Computed values

| crystal | symmetry | functional | N(E) within ~0.4 eV of EF [states/eV per atom] |
|---|---|---|---|
| PbSiTe₃ | P3̄1m | HSEsol | 0.414 |